short-circuited W(110)/Pca2_1-Hf₀.₅Zr₀.₅O₂(001)/W(110) heterostructure, 8 cation planes thick, ordered alloy, bcc W strained to fit the film, abrupt single-domain model, polarization counted from cubic fluorite, with Sr in place of all the outermost cations and 1 O removed for each outermost cation at its top interface, polarized toward the top interface | r2SCAN+rVV10 (remark: not checked against measurements; the film became distorted at an interface) | Δ(E_CBM − EF) at the top interface relative to the stoichiometric termination: 0.51 eV
short-circuited W(110)/Pca2_1-ZrO₂(001)/W(110) heterostructure, 8 cation planes thick, bcc W strained to fit the film, abrupt single-domain model, polarization counted from cubic fluorite, with 1/2 N added for each outermost cation at its top interface, polarized away from the top interface | r2SCAN+rVV10 (remark: not checked against measurements) | Δ(E_CBM − EF) at the top interface relative to the stoichiometric termination: -0.10 eV
(0001)-oriented wurtzite Al₀.₆₇Sc₀.₃₃N between short-circuited titanium-terminated TiN(111) electrodes, 8 cation planes thick, ordered alloy with zigzag chains of the rarer cation, rock-salt TiN strained to fit the film, single domain, with Y in place of all the outermost cations at its top interface, polarized toward the top interface | PBEsol on r2SCAN+rVV10 geometries (remark: not checked against measurements; the electrode is strained by up to 5.6%; an interface reacted) | Δ(E_CBM − EF) at the top interface relative to the stoichiometric termination: -0.67 eV
a shorted capacitor of polar (Pca21) ZrO2 (001) between Ti-ended TiN(111) electrodes, 8 cation planes thick, rock-salt TiN strained to fit the film, abrupt single-domain model, polarization counted from cubic fluorite, with 1 O removed for each outermost cation at its top interface, polarized away from the top interface | r2SCAN+rVV10 (remark: not checked against measurements; a band edge is near the Fermi level in r2SCAN+rVV10, so carriers may spill into the film; electrons in the film probably pin an interface's barrier; a band edge is near the Fermi level in r2SCAN+rVV10, so carriers may spill into the film in the reference capacitor; electrons in the film probably pin an interface's barrier in the reference capacitor) | Δ(E_CBM − EF) at the top interface relative to the stoichiometric termination: 0.30 eV